Compound, Symmetry, Functional, Remark, Mixing energy relative to Sr2ZrMnO6 and Ba2ZrMnO6 in the P4/mmm structure [meV/atom]
BaSrZrMnO6, Pmmm, PBE, not the ground state; doubtful: the cell and its end members may not have kept one structure, 2.821